Calculated properties

## Hf2CuZnGe2 (Immm)
r²SCAN results
crystallographic density Dx: 10.72 g/cc
energy relative to competing phases: -21 meV atom⁻¹
cohesion energy: 4.84 eV/atom
DOS(EF): 0.23 per eV per atom

## HgIn4Se3 (Pmn21, orthorhombic)
r2SCAN+rVV10 results
crystallographic density Dx: 5.78 g/cc
energy relative to competing phases: 124 meV atom⁻¹
cohesion energy: 2.80 eV/atom
DOS(EF): 0.01 per eV per atom

## Pt5Cu3Zn (P-3m1, trigonal)
r²SCAN results
crystallographic density Dx: 16.26 g/cc
cohesion energy: 4.87 eV/atom
DOS(EF): 0.445 per eV per atom

## CsRb3Sn4I12 (Im-3, cubic)
r2SCAN+rVV10 results
crystallographic density Dx: 4.39 g/cc
cohesion energy: 2.74 eV/atom